Calculated properties

wurtzite aluminum nitride (No. 186), Ru$_{\mathrm{Al}}$, charge -1, spin 1, about C3v symmetry, nucleus: N with 3 Al at 1.82 to 1.85 Å and 1 Ru at 2.12 Å, 2.12 Å from the atom with the most spin, mean of 3 alike by r2SCAN on HSE06 geometries (remark: the ground state is unsure) -> quadrupole coupling eQVzz/h of ¹⁴N 0.99 MHz, net spin on the atom (in its Voronoi cell) 0.113 electrons
h-BN (P63/mmc), B on N's site next to B on N's site, at the measured lattice, charge -1, spin 1/2, about Cs symmetry, nucleus: N with 3 B at 1.46 to 1.51 Å, 2.74 Å from the atom with the most spin, mean of 2 alike by r2SCAN on HSE06 geometries -> quadrupole coupling eQVzz/h of ¹⁴N -0.22 MHz, net spin on the atom (in its Voronoi cell) 0.010 electrons